{"compound": "BaRuO3", "space_group": "P63mc", "system": "+3% biaxial strain in the (10-10) plane, other dimensions held", "method": "PBEsol+DMFT", "largest long-lived d-shell local moment in the paramagnetic state [Bohr magnetons]": 0.804, "highest instantaneous on-site magnetic moment of the d electrons [Bohr magnetons]": 1.706, "effective mass enhancement": 1.887}
{"compound": "orthorhombic Cu₂MnI₄", "space_group": "No. 42", "method": "PBEsol+DMFT", "largest long-lived d-shell local moment in the paramagnetic state [Bohr magnetons]": 4.872, "highest instantaneous on-site magnetic moment of the d electrons [Bohr magnetons]": 4.885}
{"compound": "monoclinic Cs₂CaMn₂Te₄", "space_group": "No. 12", "method": "PBEsol+DMFT", "largest long-lived d-shell local moment in the paramagnetic state [Bohr magnetons]": 4.794, "highest instantaneous on-site magnetic moment of the d electrons [Bohr magnetons]": 4.816}
{"compound": "monoclinic CrAsS₄", "space_group": "No. 12", "system": "C2 starting geometry", "method": "PBEsol+DMFT", "largest long-lived d-shell local moment in the paramagnetic state [Bohr magnetons]": 3.072, "highest instantaneous on-site magnetic moment of the d electrons [Bohr magnetons]": 3.290}
{"compound": "monoclinic Y₃CoC₄", "space_group": "No. 12", "method": "PBEsol+DMFT", "largest long-lived d-shell local moment in the paramagnetic state [Bohr magnetons]": 0.056, "highest instantaneous on-site magnetic moment of the d electrons [Bohr magnetons]": 1.384, "effective mass enhancement": 1.042}
{"compound": "LaCoPtSi2", "space_group": "P4/nmm", "system": "on the lattice of LaIrPtSi2", "method": "PBEsol+DMFT", "largest long-lived d-shell local moment in the paramagnetic state [Bohr magnetons]": 0.370, "highest instantaneous on-site magnetic moment of the d electrons [Bohr magnetons]": 1.436, "effective mass enhancement": 1.472}
{"compound": "AgMn2GaSe4", "space_group": "I-42m", "system": "on the lattice of AgZn2GaSe4", "method": "PBEsol+DMFT", "largest long-lived d-shell local moment in the paramagnetic state [Bohr magnetons]": 4.775, "highest instantaneous on-site magnetic moment of the d electrons [Bohr magnetons]": 4.799}
{"compound": "CaSrCrSnO6", "space_group": "F-43m", "method": "PBEsol+DMFT", "largest long-lived d-shell local moment in the paramagnetic state [Bohr magnetons]": 1.951, "highest instantaneous on-site magnetic moment of the d electrons [Bohr magnetons]": 2.288}